Computed values

VSr3Si2O8 (space group P-3m1), P substitutional on Si, 1 in 6 / BEEF-vdW / highest spin magnetic moment among all atomic sites: 2.760 μB
Sn3Zr2S7Se3 (space group P1), Nb substitutional on Zr (next to 6 S), 1 in 4 / PBE0 (remark: doubtful) / computed largest Eg near the Fermi energy: 1.592 eV / computed highest occupied to lowest unoccupied eigenvalue gap: 1.592 eV
MoTaS2Te2 (space group Pm), neutral native Mo interstitial, 24-atom cell, from the pure elements / r2SCAN meta-GGA (remark: doubtful: it includes the strain energy of another functional's geometry) / E_f: 1.42 eV
SnPd2Y (10-10) (space group P63/mmc), 3.9 Å film / HISS (remark: doubtful: it includes the strain energy of another functional's geometry) / γ_surf: 1.56 J/m²
Mn2Fe5Ni7 (space group P4/mmm) / PBEsol+DMFT / largest lasting magnetic moment of any d shell in the paramagnetic regime: 2.364 μB / maximum short-time (τ = 0) d-shell moment: 2.891 μB
Ga2FeZr6 (space group P-62m), neutral Ga vacancy, 27-atom cell, from the pure elements / HSE06 hybrid DFT (remark: doubtful: it includes the strain energy of another functional's geometry) / E_f: 3.25 eV
Sn3ZrSe8 (space group P2/m), 2D slab, 2 layers / r2SCAN+D3(BJ) (remark: doubtful: the cell may not be fully relaxed) / valence band maximum below the vacuum level: 6.36 eV
CuPdSrAsSb (space group P4/nmm) / PET-OMat-S (machine-learned potential) (remark: without LO-TO splitting) / highest optical phonon frequency at Γ: 185 cm^-1
RaMnSbF (space group P4/nmm), (101) surface, 8.2 Å film / HSE03 (remark: not the ground state) / electronic density of states near the Fermi level (within about 0.2 eV): 0.227 states/eV per atom / spin polarization near the Fermi level: -66.49 % / highest spin magnetic moment among all atomic sites: 4.452 μB
Ta2WMo6 (space group C2/m), (100) surface, 12.2 Å film / HSE06 hybrid DFT / computed energy gap: 0.00 eV
BiSc4Te3 (space group I4/mmm) / DFT (PBEsol) / electronic density of states near the Fermi level (within about 0.4 eV): 0.672 states/eV per atom
RuMo2Ti2 (space group I4/mmm), Mg substitutional on Ti, 1 in 10 / r2SCAN meta-GGA / unit-cell edge length a: 3.112 Å / c: 15.71 Å / average distance from the dopant site to its 14 nearest neighbors: 2.901 Å / ΔV/V (per-atom volumes): 0.325 %
La4SrSe5 (110) (space group I4/mmm), 9.1 Å film / PET-OMat-S (machine-learned potential) / γ_surf: 0.41 J/m²
Sn3Ge4 (space group C2/m), (100) surface, 14.1 Å film, hydrogen-capped / DFT-LDA / workfunction: 4.15 eV
TaZr2C2N (space group P3m1), B substitutional on C (next to 3 Ta and 3 Zr), 1 in 8 / DFT (PBEsol) / ΔE_sub: 0.48 eV
Chevrel-phase Mo6SrSe8, Te substitutional on Se (3-fold site), 1 in 16 / optPBE-vdW / electronic density of states near the Fermi level (within about 0.4 eV): 0.384 states/eV per atom
antifluorite Mg2Ge (space group Fm-3m), Zr substitutional on Mg, 1 in 16 / HSE06 hybrid DFT (remark: doubtful: it includes the strain energy of another functional's geometry) / ΔE_sub: 0.72 eV
MoCr5ZrP4 (space group Amm2) / r2SCAN meta-GGA (remark: doubtful: it relaxed to a cell whose proportions differ from the given one's by over 8%) / magnetization M: 0.91 Bohr magnetons per atom
ilmenite-type TiZnO3, Hf substitutional on Zn, 25% Hf / HSE06 hybrid DFT / computed largest Eg near the Fermi energy: 3.252 eV / computed highest occupied to lowest unoccupied eigenvalue gap: 1.399 eV / net spin magnetisation per cell: 2 μB / highest spin magnetic moment among all atomic sites: 0.821 μB; vs experiment: undoped TiZnO3 (R-3): band gap = 3.1 eV
Al2Cu2Ni, film, in (0001) orientation,, about 10 Å thick (on the ordered crystal's own axes), with In for the outermost Al / HSE06 hybrid DFT / electronic density of states near the Fermi level (within about 0.2 eV): 0.367 states/eV per atom
Zn4Ag2Sc8MgLi (space group P2/m) / BEEF-vdW (remark: doubtful: it includes the strain energy of another functional's geometry) / E_form: -0.22 eV per atom
Sc5Si2Te (space group Fmmm), neutral Te antisite on the Sc site (9-fold site), 32-atom cell / HSE12 / electronic density of states near the Fermi level (within about 0.4 eV): 0.668 states/eV per atom
Ta2Zr4C5 (space group C2/m) / HSE03+SOC / computed energy gap: 0.00 eV
Pd3PtGe2 (space group C2/c), (001) surface, 7.6 Å film / r2SCAN meta-GGA / workfunction: 4.64 eV